Task: estimate the DFT (r2SCAN) result for W substituting for Ni at the Σ3 (112)[1-10] symmetric tilt grain boundary in CsCl-type NiAl (substituting on the most compressed Ni site, one solute atom per 0.80 nm²) (remark: not checked against measurements).
Answer: segregation energy from a substitutional site in bulk NiAl (negative if bound) -0.04 eV